Computed values

PtNiGeSi (Pmn2_1, No. 31) | AM05 | electronic density of states near the Fermi level (within about 0.2 eV): 0.303 states/eV per atom
Y2PTe2Se (P-3m1, No. 164) | DFT-PBEsol | electronic density of states near the Fermi level (within about 0.2 eV): 1.167 states/eV per atom